With rVV10, we obtain for GeSc3SbS7 (P3m1) (remark: doubtful) an electron effective mass m* of 1.36 m_e. With PBE, we obtain for PtZrGe (F4̄3m, #216) an electron effective mass m* of 1.10 m_e. With PW91, we obtain for a sheet of FeScCl₆ (remark: doubtful) an electron effective mass m* of 3.41 m_e. With r2SCAN, we obtain for NaLaZr2O6 (Pmma) (+1.2% biaxial strain in the (010) plane) an electron effective mass m* of 0.78 m_e. Calculations on Al₂YLaO₆ (R32, #155) (-1% isotropic strain within the (0001) plane) with PBE yield an electron effective mass m* of 1.24 m_e. Calculations on Tl2Y2S3O (Pm) (on the lattice of K2Y2S3O) with PBEsol yield an electron effective mass m* of 0.66 m_e. With PW91, we obtain for NbTaAg₂O₆ (R3, #146) an electron effective mass m* of 0.59 m_e. With r²SCAN+rVV10, we obtain for SICl (R3̄, #148) an electron effective mass m* of 2.14 m_e. Calculations on NiLiCsF₆ (F4̄3m, #216) with PBE yield an electron effective mass m* of 3.78 m_e. Calculations on LiBPbO4 (I-4) with LDA yield an electron effective mass m* of 0.59 m_e. With PBE, we obtain for ZrSi5C6 (P3m1) an electron effective mass m* of 0.77 m_e. With vdW-DF2, we obtain for Al₄InSb₅ (R3m, #160) (under an applied pressure of 3 GPa) (remark: doubtful) an electron effective mass m* of 0.28 m_e. Calculations on Al₃In₂Sc₃N₈ (Cm, #8) with PBE (remark: doubtful) yield an electron effective mass m* of 1.49 m_e. With PBEsol+U, we obtain for TiZn₂GeO₆ (R3, #146) (remark: doubtful) an electron effective mass m* of 0.45 m_e. With r2SCAN, we obtain for ZnN₄H₈Br₂ (C2/m, #12) (+1% isotropic strain within the (001) plane) an electron effective mass m* of 0.59 m_e. With LDA, we obtain for CdSSe₄ (Pmn2₁, #31) (+1.6% [100] uniaxial strain, lateral dimensions fixed) an electron effective mass m* of 0.38 m_e. Calculations on Al₃ScLa₂O₉ (Cmmm, #65) (in the unit cell of La₂YAl₃O₉) with r2SCAN yield an electron effective mass m* of 0.98 m_e. With LDA, we obtain for In₃AlSc₂N₆ (C2/m, #12) (under +2.25% shear between [100] and [010]) (remark: doubtful) an electron effective mass m* of 0.24 m_e. With optB88-vdW, we obtain for TiO₂-II (+1.6% [001] uniaxial strain, lateral dimensions fixed) (remark: doubtful: the differences between the cells may be largely numerical noise or rounding) an electron effective mass m* of 1.99 m_e. Experimentally, unstrained TiO2 (anatase, I41/amd) has an electron mass of 1 m_e (single crystal). With r2SCAN, we obtain for CaSr₂F₆ (Immm, #71) (under an applied pressure of 15 GPa) an electron effective mass m* of 0.55 m_e. With WC, we obtain for TaLi₂SbO₆ (R3̄, #148) an electron effective mass m* of 0.64 m_e. With revPBE, we obtain for Pb₅SSe₂Te₂ (Imm2, #44) (remark: doubtful) an electron effective mass m* of 0.17 m_e. Calculations on Ba₂NF (P3̄m1, #164) (+1.5% isotropic strain within the (0001) plane) with PBEsol yield an electron effective mass m* of 0.64 m_e. Calculations on rock-salt PbSe (under an applied pressure of 1 GPa) with LDA (VWN) (remark: doubtful: the gap is so narrow that the bands may be inverted) yield an electron effective mass m* of 0.10 m_e. Experimentally, PbSe (Fm-3m) at ambient pressure has an electron mass of 0.07 m_e (300 K). Calculations on Zn₃CdO₄ (P4̄3m, #215) with LDA (VWN) (remark: doubtful: the gap is so narrow that the bands may be inverted) yield an electron effective mass m* of 0.06 m_e. Calculations on BiSbSe₃ (C2/m, #12) with LDA yield an electron effective mass m* of 0.14 m_e. With r²SCAN+D3(BJ), we obtain for TiF₂Cl₂ (Cmmm, #65) (+0.5% isotropic strain within the (010) plane) (remark: doubtful) an electron effective mass m* of 1.52 m_e. With PBEsol, we obtain for a sheet of ZnGeCl6 (remark: doubtful) an electron effective mass m* of 2.55 m_e. With PBEsol, we obtain for CuAu-ordered InAlAs₂ (under uniaxial strain of +1.6% in the [110] direction) an electron effective mass m* of 0.05 m_e. Calculations on HfTi3O8 (Cm) with GFN1-xTB (tight binding) (remark: doubtful) yield an electron effective mass m* of 2.99 m_e. Calculations on BiLaBaH₈ (C2, #5) with PBEsol yield an electron effective mass m* of 0.59 m_e. With LDA, we obtain for Ge₂Sc₂O₅ (P3̄m1, #164) an electron effective mass m* of 0.61 m_e.